| crystal | symmetry | method | computed bandgap energy [eV] |
|---|---|---|---|
| Pb2GeSiO6 | Pmn21 | HSE06 | 4.36 |